First-principles data

With DFT (r2SCAN), we obtain for Sr2Pd3ZnSb4 [P-4m2] a density of states at the Fermi level with spin-orbit coupling of 0.32 per eV per atom.
With DFT (r2SCAN), we obtain for AlCa3P3 [Pnma] a theoretical bandgap of 1.20 eV.
With DFT (r2SCAN), we obtain for chromium sesquiselenide (Cr2Se3) [P-1] a magnetization of 0.69 T and a spin polarisation P(E_F) of 100 %.
With r2SCAN+rVV10, we obtain for Te [R-3] an energy offset between the first and second valence bands of 0.00 eV.
With hybrid DFT (HSE06), we obtain for C11H13NO4 [P-1] a theoretical bandgap of 3.89 eV.
With DFT (r2SCAN), we obtain for Hg5Eu [Cmmm] an atomic volume of 25.9 Å3/atom.
Calculations on V2CrLiO7 [C2] with r2SCAN+U shifted to the HSE06 gap yield a real part of the refractive index at 589 nm with the electric field 7° off the a axis of 2.17, an index of refraction along b at a wavelength of 589 nm of 2.28 and a refractive index n for 589 nm light polarised almost normal to the a–b plane of 2.30.
Calculations on ScHfN [P3m1] with DFT (r2SCAN) yield an interband ε_2 at 3 eV of 8.1 and an interband ε_2 at 5 eV of 7.5.
With DFT (r2SCAN), we obtain for ZnZr3N [Pm-3m] an interband ε_2 at 3 eV of 18 and an interband ε_2 at 5 eV of 7.1.
With DFT (r2SCAN), we obtain for SnAg3Ba [I4mm] a reflectance (λ = 450 nm) of 60 %, a reflectance (λ = 550 nm) of 57 %, a reflectance (λ = 633 nm) of 58 % and a reflectance (λ = 650 nm) of 57 %.
With DFT (r2SCAN), we obtain for Ti2ZrScP2 [I4mm] an average spin moment per Ti atom including induced moments of 0.50 Bohr magnetons.
With DFT (r2SCAN), we obtain for ordered Ba0.2Ca0.8 [I4/m] a number of electrons in occupied 5p states per Ba atom of 6.0 and an occupied Ba 5p band centre relative to E_F of -14.44 eV.
With DFT (r2SCAN), we obtain for Ce2N2Se [P-3m1] a G-modulus of 58.5 GPa, an E-modulus of 150 GPa, a Poisson's ratio ν of 0.28, a calculated density of 6.89 g/cm^3, a bulk modulus of 113 GPa and a universal anisotropy index A^U of 0.17.
Calculations on Cs4HTeCl [I4mm] with r2SCAN+rVV10 yield a nearest-neighbour bond length d(Cs–H) of 2.84 Å, a nearest-neighbour bond length d(Cs–Cl) of 3.61 Å and a nearest-neighbour bond length d(Cs–Te) of 3.65 Å.
Calculations on Hg5TlCl11 [C2/m] with r2SCAN+rVV10 yield an elastic stiffness constant C44 of 6.2 GPa, an elastic stiffness constant C55 of 9.0 GPa, an elastic stiffness constant C66 of 8.7 GPa, an elastic stiffness constant C15 of 1.3 GPa, an elastic stiffness constant C25 of 0.1 GPa and an elastic stiffness constant C35 of -1.0 GPa.
Calculations on Ti3TaO8 [P1] with r2SCAN+U yield a m_n* at 4° to the bc-plane normal of 3.0 m0, a conduction-band effective mass 4° off the ac-plane normal of 20 m0 and an electron effective mass m_e* at 5° from c of 24 m0.
Calculations on SnPdRh2 [P4/mmm] with DFT (r2SCAN) yield an unscreened intraband plasma energy of 4.99 eV, a minimum principal-axis bare plasma energy ħω_p,min of 4.65 eV, an energy of the lowest-lying plasmon of 18.71 eV, a quasi-static Q_LSPR (−ε_1/ε_2) at 633 nm of 0.25, a fraction of incident sunlight absorbed by an opaque specimen of 37 % and a daylight transmittance of a 10 nm film of 19 %.
Calculations on Sc5Ga2Sb [I4/mcm] with DFT (r2SCAN) yield a number of electrons in occupied 3d states per Sc atom of 1.8, an occupied Sc 3d band centre relative to E_F of -1.46 eV, a number of electrons in occupied 4s states per Ga atom of 1.2, an occupied Ga 4s band centre relative to E_F of -6.50 eV, a number of electrons in occupied 4p states per Ga atom of 2.8 and an occupied Ga 4p band centre relative to E_F of -1.99 eV.
With DFT (r2SCAN), we obtain for CuCo8 [I4/mmm] a reflectance (λ = 450 nm) of 58 %, a reflectance (λ = 550 nm) of 61 %, a reflectance (λ = 633 nm) of 65 % and a reflectance (λ = 650 nm) of 66 %.
Calculations on MgCuSi4O10 [P4/ncc] with r2SCAN+U yield a net magnetization of 0.06 μB per atom.
Calculations on BiAg2BaP [P4/nmm] with r2SCAN+rVV10 yield a plasma frequency of 4.54 eV, a r.m.s. Fermi speed of 9.45 ×10⁵ m/s, a resistivity–mean free path product (ρλ) of 25.0 ×10⁻¹⁶ Ω m², a smallest intraband plasma frequency of 1.10 eV, a ħω_p (max) of 5.50 eV and a product of bulk resistivity and mean free path (ρ_0λ) along the optimal axis of 17.2 ×10⁻¹⁶ Ω m².
With DFT (r2SCAN), we obtain for ZrHf3CN3 [Pm-3m] a Hf-site V_zz of -21.1 ×10²¹ V/m², an EFG asymmetry parameter η at the Hf site of 0.00, a magnitude of the Hf quadrupole coupling constant of 1720 MHz, a highest zero-field quadrupole resonance frequency of the Hf nuclei of 369 MHz, a Zr-site V_zz of 0.00 ×10²¹ V/m² and a C-site V_zz of 0.00 ×10²¹ V/m².
Calculations on Tc2Ra3O8 [R-3m] with DFT (r2SCAN) yield a number of electrons in occupied 4d states per Tc atom of 4.7, a Tc 4d-band center vs. VBM (occupied states) of -5.08 eV, a number of electrons in occupied 2p states per O atom of 5.0 and an O 2p-band center vs. VBM (occupied states) of -4.47 eV.
With r2SCAN+rVV10, we obtain for CuLa4Te3 [Cmmm] a Cu-site V_zz of -3.61 ×10²¹ V/m², an EFG asymmetry parameter η at the Cu site of 0.67, a magnitude of the Cu quadrupole coupling constant of 19.2 MHz and a highest zero-field quadrupole resonance frequency of the Cu nuclei of 10.3 MHz.